{"formula": "aqueous oxidation of the Si-Si bond of Si(OSiH3)(SiH3)(OH)-SiH3 (a cluster model of silicon with oxygen) by H2O2", "case": "stepwise oxidative pathway, 1 M etchant, 3 added explicit waters", "xc": "ωB97M-V/SMD//B3LYP-D4", "remark": "this method missed its lab check", "electronic energy of the reactant complex relative to the isolated reactants [kJ mol⁻¹]": -37.9, "TS1 electronic energy relative to infinitely separated reactants (Si-O bond forming, 3 H transfers) [kJ mol⁻¹]": 23.8, "ΔE_elec of the intermediate (adduct) vs. separated reactants [kJ mol⁻¹]": 5.3, "electronic energy of the second transition state relative to the separated reactants (Si-O forms, Si-Si breaks, O-O breaks and 3 H transfers) [kJ/mol]": 35.0, "ΔE_elec of the product complex vs. separated reactants [kJ mol⁻¹]": -591.7}
{"formula": "the aqueous cleavage of the Ge-Cl bond of Ge(OH)3-Cl by OH⁻", "case": "3 further explicit waters, etchant at 1 mol/L, associative path", "xc": "ωB97M-V/SMD//B3LYP-D4", "remark": "this method missed its lab check", "electronic energy of the reactant complex relative to the isolated reactants [kJ mol⁻¹]": -94.3, "electronic energy of the first transition state (Ge-O bond formation) relative to the separated reactants [kJ mol⁻¹]": -70.2, "electronic energy of the first intermediate (adduct) relative to the separated reactants [kJ mol⁻¹]": -76.2, "electronic energy of the second transition state (hydrogen transfer) with respect to the isolated reactants [kJ mol⁻¹]": -62.1, "electronic energy ΔE of intermediate 2 (adduct) referenced to the free reactants [kJ mol⁻¹]": -68.4, "electronic energy of the third transition state relative to the separated reactants (Ge-Cl breaks and 2 H transfers) [kJ/mol]": -62.4}
{"formula": "cleavage of the Si-Br bond in SiH3-Br by aqueous F⁻", "case": "3 additional explicit H₂O, etchant at 1 mol L⁻¹, associative reaction path", "xc": "ωB97M-V/SMD//B3LYP-D4", "remark": "this method missed its lab check", "electronic energy of the reactant complex relative to the isolated reactants [kJ mol⁻¹]": -15.3, "ΔE_elec of the intermediate (adduct) vs. separated reactants [kJ mol⁻¹]": -95.8, "ΔE_elec of the product complex vs. separated reactants [kJ mol⁻¹]": -115.7}
{"formula": "Si-Si bond cleavage in Si(SiH3)F2-SiH3 (a cluster model of silicon) by HCl in aqueous solution", "case": "with 3 extra water molecules treated explicitly, 1 mol L⁻¹ preassembled etchant, via an associative pathway", "xc": "ωB97M-V/SMD//B3LYP-D4", "remark": "this method missed its lab check", "electronic energy of the reactant complex relative to the isolated reactants [kJ mol⁻¹]": -43.8, "electronic energy of TS1 (Si–Cl bond formation and H transfer) relative to the separated reactants [kJ mol⁻¹]": -29.5, "ΔE_elec of the intermediate (adduct) vs. separated reactants [kJ mol⁻¹]": -32.9, "electronic energy of the second transition state relative to the separated reactants (Si-Si breaks and 2 H transfers) [kJ/mol]": 75.0, "ΔE_elec of the product complex vs. separated reactants [kJ mol⁻¹]": -123.1}